1. PtCaN (space group P4$_2$/mmc, No. 131), (110)-plane biaxial strain: +4.5%, cell clamped out of plane: GGA-PBEsol lowest optical phonon at the zone centre (negative if imaginary) 48.91 cm⁻¹
2. ordered Si$_{0.5}$Sn$_{0.25}$Ge$_{0.25}$ (space group Cc, No. 9), -1% [001] uniaxial strain: GGA-PBEsol lowest optical phonon at the zone centre (negative if imaginary) 67.65 cm⁻¹
3. Al$_3$InN$_2$Sb$_2$ (space group Cm, No. 8): r²SCAN lowest optical phonon at the zone centre (negative if imaginary) 36.23 cm⁻¹
4. Mo$_2$N (space group R$\bar{3}$m, No. 166): GGA-PBEsol lowest optical phonon at the zone centre (negative if imaginary) 140.4 cm⁻¹
5. In$_2$NaBr$_3$ (space group Immm, No. 71): r²SCAN lowest optical phonon at the zone centre (negative if imaginary) -27.40 cm⁻¹, mean electronic relative permittivity 4.771, long-wavelength refractive index (mean over directions) 2.184
6. Ti$_3$RuCN (space group Amm2, No. 38): GGA-PBEsol lowest optical phonon at the zone centre (negative if imaginary) -49.01 cm⁻¹
7. Pt$_3$Ti$_5$ (space group Cmmm, No. 65): GGA-PBEsol lowest optical phonon at the zone centre (negative if imaginary) 46.94 cm⁻¹
8. Ga$_3$AlRb$_4$Si$_2$Ge$_2$ (space group Imm2, No. 44), +2.4% [001] uniaxial strain: GGA-PBEsol lowest optical phonon at the zone centre (negative if imaginary) 44.07 cm⁻¹
9. InAgMg$_2$Se$_4$ (space group I$\bar{4}$2m, No. 121), 3 GPa: GGA-PBEsol lowest optical phonon at the zone centre (negative if imaginary) 28.96 cm⁻¹
10. Pd$_2$LaMgLi (space group I$\bar{4}$m2, No. 119), -0.8% [100] uniaxial strain: r²SCAN lowest optical phonon at the zone centre (negative if imaginary) 81.38 cm⁻¹
11. Ca3BBiO3 (space group P63/mmc): GGA-PBEsol (remark: doubtful: two programs disagree under PBEsol) lowest optical phonon at the zone centre (negative if imaginary) 47.08 cm⁻¹
12. Nb$_2$CaO$_6$ (space group C2/m, No. 12): r²SCAN lowest optical phonon at the zone centre (negative if imaginary) 144.9 cm⁻¹, mean lattice thermal conductivity at 300 K 6.608 W/(m K), mean lattice thermal conductivity at 300 K with a single isotope of each element 6.623 W/(m K)
13. RuTa$_5$ (space group C2/m, No. 12): PET-OMat-S (machine-learned potential) lowest optical phonon at the zone centre (negative if imaginary) 112.7 cm⁻¹
14. InAlP2 (space group I-42d), +1.5% biaxial strain in the (001) plane: HSE06 lowest optical phonon at the zone centre (negative if imaginary) 88.50 cm⁻¹
15. Ag$_2$CaSe$_2$ (space group P$\bar{3}$m1, No. 164): HSE06 lowest optical phonon at the zone centre (negative if imaginary) 64.05 cm⁻¹
16. LiRbH$_2$Cl$_4$ (space group I422, No. 97): SevenNet-0 (machine-learned potential) lowest optical phonon at the zone centre (negative if imaginary) -671.1 cm⁻¹
17. Ga$_2$CdZr (space group P4/mmm, No. 123), 1.5 GPa: HSE06 lowest optical phonon at the zone centre (negative if imaginary) 116.4 cm⁻¹
18. SiO$_2$ (space group P2$_1$/c, No. 14), -0.75% (100) biaxial strain: r²SCAN lowest optical phonon at the zone centre (negative if imaginary) 20.58 cm⁻¹, mean electronic relative permittivity 2.205, long-wavelength refractive index (mean over directions) 1.485 [measured: unstrained SiO2 (amorphous): electronic permittivity = 2.25, refractive index = 1.46 (glass)]
19. InZrSc$_2$ (space group P4/mmm, No. 123): GGA-PBEsol lowest optical phonon at the zone centre (negative if imaginary) 107.2 cm⁻¹
20. Al$_2$PdCuTi$_2$ (space group C2/m, No. 12): GGA-PBEsol lowest optical phonon at the zone centre (negative if imaginary) 81.78 cm⁻¹
21. Zn$_2$CdMg$_2$O$_5$ (space group I$\bar{4}$m2, No. 119): MACE-MPA-0 (machine-learned potential) lowest optical phonon at the zone centre (negative if imaginary) 65.41 cm⁻¹
22. Ga2AlN3 (space group I-4m2): GGA-PBEsol lowest optical phonon at the zone centre (negative if imaginary) 172.4 cm⁻¹, mean lattice thermal conductivity at 300 K 115.8 W/(m K), lattice thermal conductivity across the c axis at 300 K 133.5 W/(m K), mean lattice thermal conductivity at 300 K with a single isotope of each element 126.3 W/(m K)
23. ZnNiCa (space group Imma, No. 74): GGA-PBEsol lowest optical phonon at the zone centre (negative if imaginary) 53.91 cm⁻¹, electron-phonon coupling constant λ 0.376, electrons' mean free path at 300 K 5.642 nm
24. CuBr$_3$ (space group R$\bar{3}$m, No. 166): GFN1-xTB (tight binding) lowest optical phonon at the zone centre (negative if imaginary) 71.86 cm⁻¹
25. CdCa$_2$O$_3$ (space group Immm, No. 71): GGA-PBEsol lowest optical phonon at the zone centre (negative if imaginary) 117.1 cm⁻¹, mean electronic relative permittivity 4.520, long-wavelength refractive index (mean over directions) 2.126
26. InAg$_2$Zr (space group F$\bar{4}$3m, No. 216): PET-OMAD-S (machine-learned potential) lowest optical phonon at the zone centre (negative if imaginary) 108.1 cm⁻¹
27. wurtzite InSb, +1.5% [0001] uniaxial strain: GGA-PBEsol lowest optical phonon at the zone centre (negative if imaginary) 30.04 cm⁻¹
28. beta-KrF$_2$: rVV10 lowest optical phonon at the zone centre (negative if imaginary) 39.54 cm⁻¹
29. RuMnTiHf (space group P4mm, No. 99): GGA-PBEsol lowest optical phonon at the zone centre (negative if imaginary) 118.6 cm⁻¹
30. 8H-ZnS (space group P6$_3$mc, No. 186), -1.2% (10$\bar{1}$0) biaxial strain: HSE06 lowest optical phonon at the zone centre (negative if imaginary) 33.13 cm⁻¹
31. Al$_2$GaIn$_2$N$_5$ (space group R3m, No. 160), +1% [1$\bar{1}$00] uniaxial strain: r²SCAN lowest optical phonon at the zone centre (negative if imaginary) 62.46 cm⁻¹
32. Sr$_2$N$_2$Cl (space group C2/c, No. 15): HSE06 lowest optical phonon at the zone centre (negative if imaginary) 83.83 cm⁻¹